Simulation summary

Compound; System; Functional; Remark; Result
a-In–Ga–Zn–O with cation ratio In:Ga:Zn = 1:1:2; "O atom (bonded to 1 Ga and 2 Zn; 2.40 Å from the defect) at interstitial H (charge +1; as a hydroxyl; nearest metals Ga at 2.4 Å, Zn at 2.6 Å, Zn at 2.8 Å, Ga at 2.8 Å and In at 3.0 Å)"; LAK on r2SCAN geometries; "such values missed their lab check; a learned potential made the glass"; ¹⁷O quadrupole coupling constant (C_Q) 4.87 MHz
a-In–Ga–Zn–O with cation ratio In:Ga:Zn = 2:2:1; O atom (bonded to 2 Ga and 1 Zn at 1.84 to 1.95 Å), pristine structure from quench run 8; LAK on r2SCAN geometries; "such values missed their lab check; a learned potential made the glass"; ¹⁷O quadrupole coupling constant (C_Q) 4.74 MHz
amorphous Ga2O3; O atom (bonded to 3 Ga at 1.84 to 2.26 Å), defect-free, quenched sample 4; r2SCAN meta-GGA; "such values missed their lab check; a learned potential made the glass; the sign means little, as η is near 1"; "¹⁷O quadrupole coupling constant (C_Q) -4.57 MHz; electric field gradient asymmetry parameter 0.96"
a-In–Ga–Zn–O with cation ratio In:Ga:Zn = 2:1:1; "O atom (bonded to 2 In and 2 Zn; 3.69 Å from the defect) at an O vacancy holding two H (charge +2; as one H on metal and a hydroxyl; the missing O was bonded to 3 In; nearest metals In at 1.9 Å, In at 2.1 Å, In at 2.3 Å, In at 3.1 Å and Ga at 3.3 Å)"; LAK on r2SCAN geometries; "such values missed their lab check; a learned potential made the glass; the sign means little, as η is near 1"; ¹⁷O quadrupole coupling constant (C_Q) 1.23 MHz
amorphous InGaZnO4 of low density (5.53 g/cm³); O atom (bonded to 3 In at 2.06 to 2.23 Å), defect-free, quenched sample 7; r2SCAN with semicore states; "such values missed their lab check; a learned potential made the glass"; ¹⁷O quadrupole coupling constant (C_Q) 4.46 MHz
amorphous oxide of In and Zn in the atomic ratio 1:2; "O atom (bonded to 1 In and 3 Zn; 3.96 Å from the defect) at interstitial H (charge +1; as a hydroxyl; nearest metals Zn at 2.3 Å, Zn at 2.4 Å, In at 2.4 Å, Zn at 2.4 Å and In at 2.8 Å)"; LAK on r2SCAN geometries; "such values missed their lab check; a learned potential made the glass"; ¹⁷O quadrupole coupling constant (C_Q) -2.35 MHz
a-In–Ga–Zn–O with cation ratio In:Ga:Zn = 3:1:2; O atom (bonded to 1 In and 2 Ga at 1.83 to 2.16 Å), pristine structure from quench run 7; r2SCAN with semicore states; "such values missed their lab check; a learned potential made the glass"; ¹⁷O quadrupole coupling constant (C_Q) 5.43 MHz
amorphous In-Ga-Zn oxide (In:Ga:Zn = 2:3:1); "O atom (bonded to 1 In and 2 Ga; 2.55 Å from the defect) at interstitial H (charge -1; as a hydroxyl; nearest metals Ga at 2.4 Å, In at 2.6 Å, Ga at 2.6 Å, In at 3.0 Å and Zn at 3.1 Å)"; r2SCAN meta-GGA; "such values missed their lab check; a learned potential made the glass; metals trap two of the electrons, and in HSE06 such forms are almost never as stable as charge +1"; "¹⁷O quadrupole coupling constant (C_Q) 5.36 MHz; electric field gradient asymmetry parameter 0.32"
amorphous In-Ga-Zn oxide (In:Ga:Zn = 5:1:3); "O atom (bonded to 2 In and 1 Ga; 1.88 Å from the defect) at interstitial H (charge +1; as a hydroxyl; nearest metals In at 2.5 Å, In at 2.7 Å, Zn at 2.8 Å, In at 2.9 Å and In at 3.0 Å)"; HSE06 on r2SCAN geometries; "such values missed their lab check; a learned potential made the glass"; ¹⁷O quadrupole coupling constant (C_Q) 4.36 MHz
amorphous In-Ga-Zn oxide (In:Ga:Zn = 1:3:2); "O atom (of a hydroxyl; neighbours Ga at 1.87 Å (which has 5 O); H at 0.969 Å; 0.97 Å from the defect) at interstitial H (charge -1; as a hydroxyl; nearest metals Ga at 2.4 Å, Zn at 2.6 Å, In at 3.0 Å, Ga at 3.1 Å and Zn at 3.3 Å)"; LAK on r2SCAN geometries; "such values missed their lab check; a learned potential made the glass; metals trap two of the electrons, and in HSE06 such forms are almost never as stable as charge +1; includes a lasting rearrangement of the glass; the sign means little, as η is near 1"; "¹⁷O quadrupole coupling constant (C_Q) 6.88 MHz; electric field gradient asymmetry parameter 0.98"
a-In–Ga–Zn–O with cation ratio In:Ga:Zn = 5:1:6; "O atom (bonded to 1 In and 2 Zn; 1.61 Å from the defect) at an O vacancy holding two H (charge +2; as one H on metal and a hydroxyl; the missing O was bonded to 2 In and 1 Ga; nearest metals Ga at 1.7 Å, In at 2.1 Å, Zn at 3.2 Å, In at 3.3 Å and Zn at 3.4 Å)"; HSE06 on r2SCAN geometries; "such values missed their lab check; a learned potential made the glass"; ¹⁷O quadrupole coupling constant (C_Q) 3.38 MHz
a-In–Ga–Zn–O with cation ratio In:Ga:Zn = 1:2:1; "O atom (bonded to 1 In, 1 Ga and 1 Zn; 2.91 Å from the defect) at an O vacancy holding two H (charge +2; as one H on metal and a hydroxyl; the missing O was bonded to 1 Ga and 3 Zn; nearest metals Zn at 1.8 Å, Zn at 1.9 Å, Zn at 2.1 Å, Ga at 2.4 Å and In at 3.4 Å)"; LAK on r2SCAN geometries; "such values missed their lab check; a learned potential made the glass"; ¹⁷O quadrupole coupling constant (C_Q) 4.47 MHz